- cubic Au3Ga2 (space group P4132): r²SCAN density 14.13 g/cm³, energy above competing phases 230 meV/atom, cohesive energy 3.15 eV/atom, states at Fermi level 0.40 per eV per atom